Calculated properties

* bare Co(0001) slab, bis(cyclopentadienyl)ruthenium adsorbed, 0.84 nm² periodic slab model: r2SCAN+rVV10 (remark: crowded by its periodic images; the adsorbed molecule has a nearly broken bond) shortest distance from the molecule's Ru to the surface's Co 2.44 Å, shortest distance from the molecule's C to the surface's Co 2.06 Å, elongation of the molecule's most stretched Ru-C bond on adsorption 114 %, net Bader charge of the adsorbed molecule -0.72 e